Sr2CrMoO6 (space group #14) by r2SCAN+U => me* along b 0.51 m_e, electron effective mass along [100] 0.56 m_e, electron effective mass perpendicular to the ab plane 30 m_e
CaAgCu2F8 (space group #82) by r2SCAN meta-GGA => ab-plane effective electron mass 2.6 m_e
K3AmSi2O7 (space group #63) by r2SCAN meta-GGA => electron effective mass along [100] 5.7 m_e
SbH4PO4F6 (space group C2/c) by r2SCAN+rVV10 => effective electron mass along a* 0.87 m_e, me* along b 0.92 m_e, electron effective mass along c 1.0 m_e
BeGeSb2 (space group I-42d) by r2SCAN+rVV10 => ab-plane effective electron mass 0.25 m_e, electron effective mass along c 0.50 m_e
BaPrTcN4 (space group #11) by r2SCAN meta-GGA => me* along b 0.87 m_e, electron effective mass at 5° from the c axis 1.2 m_e, effective mass of electrons at an angle of 5° to the normal of the (100) plane 5.7 m_e
Cr4O3F9 (space group #1) by r2SCAN+U => effective electron mass at 29° to the [01−1] direction 3.7 m_e, electron effective mass at 4° from the a axis 17 m_e
Sm2DyErN4 (space group P2/m) by r2SCAN meta-GGA => me* along b 0.16 m_e, effective electron mass at 8° to the [10−1] direction 0.17 m_e, effective electron mass at 8° to the [101] direction 0.18 m_e
ordered Sr3As1.5P0.5 (space group #14) by r2SCAN+rVV10 => me* along b 0.22 m_e, effective electron mass m*e (⊥ to that direction) 0.21 m_e
InVO4 (space group #12) by r2SCAN meta-GGA => me* along b 0.66 m_e, effective electron mass at 15° to the [101] direction 14 m_e, effective electron mass at 20° to the [10−1] direction 40 m_e
Na3Cu2IrO6 (space group C2/m) by r2SCAN meta-GGA => electron effective mass along [100] 0.59 m_e, me* along b 0.70 m_e
LaCeTi2O6 (space group Pmn21) by r2SCAN+U => electron effective mass along c 1.5 m_e, me* along b 1.8 m_e, electron effective mass along [100] 2.9 m_e